Computed values

Formula & Space group & Theory & Result \\
\hline
CaNi2O10P2 & Fddd & r2SCAN+U & orbital-resolved DOS at EF for Ca 3d (eV⁻¹ per Ca atom) 0.014; orbital-resolved DOS at EF for Ni 3d (eV⁻¹ per Ni atom) 0.30; orbital-resolved DOS at EF for P 3p (eV⁻¹ per P atom) 0.004; orbital-resolved DOS at EF for O 2p (eV⁻¹ per O atom) 0.30 \\
Ru3SnTa2 & Pmmm & DFT-r2SCAN & orbital-resolved DOS at EF for Ta 5d (eV⁻¹ per Ta atom) 0.75; orbital-resolved DOS at EF for Ru 4d (eV⁻¹ per Ru atom) 0.64; orbital-resolved DOS at EF for Sn 5s (eV⁻¹ per Sn atom) 0.042; orbital-resolved DOS at EF for Sn 5p (eV⁻¹ per Sn atom) 0.15 \\
Sb5TiU3 & P63/mcm & r2SCAN+rVV10 & orbital-resolved DOS at EF for U 6d (eV⁻¹ per U atom) 0.23; orbital-resolved DOS at EF for U 5f (eV⁻¹ per U atom) 0.99; orbital-resolved DOS at EF for Ti 3d (eV⁻¹ per Ti atom) 0.91; orbital-resolved DOS at EF for Sb 5s (eV⁻¹ per Sb atom) 0.015; orbital-resolved DOS at EF for Sb 5p (eV⁻¹ per Sb atom) 0.22 \\
CFeY & P42/mmc & DFT-r2SCAN & orbital-resolved DOS at EF for Y 4d (eV⁻¹ per Y atom) 0.47; orbital-resolved DOS at EF for Fe 3d (eV⁻¹ per Fe atom) 0.45; orbital-resolved DOS at EF for C 2p (eV⁻¹ per C atom) 0.16 \\
BaLa2Ru & R3m & DFT-r2SCAN & orbital-resolved DOS at EF for Ba 5d (eV⁻¹ per Ba atom) 0.73; orbital-resolved DOS at EF for La 5d (eV⁻¹ per La atom) 0.29; orbital-resolved DOS at EF for La 4f (eV⁻¹ per La atom) 0.024; orbital-resolved DOS at EF for Ru 4d (eV⁻¹ per Ru atom) 0.12 \\